Simulation summary

B replacing Si at the Σ5 (210)/[001] symmetric tilt GB in diamond-cubic Si, substituting on the most open Si site, charge 0, one solute atom per 0.99 nm²; r²SCAN (remark: not checked against measurements; a carrier is delocalized, so it depends on the cell's size); E_seg relative to a substitutional site in bulk Si (negative if bound): 0.18 eV